Computed values

Compound  Symmetry  Case  Functional  Remark  Result
BaHfAs2O8  P-3m1, trigonal  -  DD-r2SCANH  -  computed band gap Eg 7.48 eV
Ba2RuPbS6  P4/mmm, tetragonal  at p = 4 GPa  r2SCAN  doubtful  spin polarisation near the Fermi level -54.03 %
Mg2Ir2Ga3  C2/m, monoclinic  under biaxial strain of -1.2% in the (001) plane  r2SCAN  -  longest Mg–X distance (X = first-shell neighbor) 3.297 Å; out-of-plane strain normal to (001) 1.234 %
PbVS3  Cmc21  spins ferromagnetic  PBEsol  -  cell volume per atom 22.5 A^3/atom
C6H6N2OS2  P2_1, monoclinic  -  r2SCAN+D3(BJ)  -  mh* (harmonic average over directions) 4.265 m_e
Nb10Pb7  P-31m, trigonal  -  PET-MAD-S 1.6 (machine-learned potential)  -  C44 60.06 GPa; polycrystalline Poisson's ratio ν (Hill average) 0.292; polycrystalline longitudinal sound velocity 4.093 km/s; transverse acoustic velocity vT in polycrystalline form 2.220 km/s; θD from the mean sound velocity 266.1 K
Ca3SnF2  Cmcm  -  HSE06  -  longest Sn–X distance (X = first-shell neighbor) 3.493 Å
Sn4Ge2Se3Te3  P2/m, monoclinic  at p = 4 GPa  PET-OMat-S (machine-learned potential)  -  cell volume per atom 26.3 A^3/atom
MnCo2Mg3  P4/mmm, tetragonal  same cell size and shape as MnCo2Tl3  PBEsol+SOC  -  computed band gap Eg 0.00 eV
Ru2RhAl  P4/mmm  -  PET-OMat-S (machine-learned potential)  -  K0 229 GPa
YLu3Cu4C4  Cmmm, orthorhombic  -  SevenNet-l3i5 (machine-learned potential)  -  cell volume per atom 15.5 A^3/atom
BaAl2In2O7  P6_3/m, hexagonal  at p = 4.5 GPa  AM05  -  computed band gap Eg 3.30 eV
CaZrTi2O7  C2, monoclinic  -  rigid-ion Morse (force field)  doubtful: it relaxed to a cell whose proportions differ from the given one's by over 8%; without LO-TO splitting  maximum zone-center phonon frequency (no LO-TO splitting) 898 1/cm
La4Ni8CuAgSb6  I-42m  -  PBEsol+DMFT  -  largest persistent d-electron local moment in the paramagnet 0.067 μ_B; largest instantaneous d-shell magnetic moment 0.956 μ_B; quasiparticle mass enhancement factor m*/mb 1.235
Ba2TiGeO6  P4/mmm, tetragonal  -  SevenNet-0 (machine-learned potential)  -  C44 116.9 GPa; polycrystalline Poisson's ratio ν (Hill average) 0.240; polycrystalline longitudinal sound velocity 6.664 km/s; transverse acoustic velocity vT in polycrystalline form 3.896 km/s; θD from the mean sound velocity 549.1 K
C7H8S  P2_1, monoclinic  at p = 2 GPa  r2SCAN+D3(BJ)  -  computed minimum direct band gap 3.596 eV
SNF  P-42_1c, tetragonal  at p = 2 GPa  GW (G0W0 from r2SCAN)  -  onset energy of strong light absorption (abs. coeff. 10/μm) 6.534 eV; optical reflectance for 589 nm light 8.625 %; index of refraction at 589 nm 1.832; extinction coefficient at 589 nm 0.000; index of refraction at 193 nm 2.438; extinction coefficient at 193 nm 0.117
AlGaNb2O8  Cm  +1% uniaxial strain along [001]  r2SCAN  -  E(ε) − E(0) 0.808 meV/atom; uniaxial stress σ (positive in tension) 2.296 GPa
InSbS2  R3m, rhombohedral  -  LDA  -  formation energy per atom -0.41 eV atom⁻¹
Ga5P2As2Sb  R3m  -  HSEsol  -  computed minimum direct band gap 0.488 eV
IrCo4Ag  P3m1, trigonal  -  r2SCAN  -  cell volume per atom 12.6 A^3/atom
C16H11ISe  P1, triclinic  -  DD-r2SCANH  -  computed band gap Eg 2.76 eV
FeGaI6  Cm  at 2 GPa  LDA  -  total magnetic moment per atom 0.62 μB per atom
C2H7N3S2  P-1, triclinic  at p = 2 GPa  PBEsol+D3  doubtful  mh* (harmonic average over directions) 3.579 m_e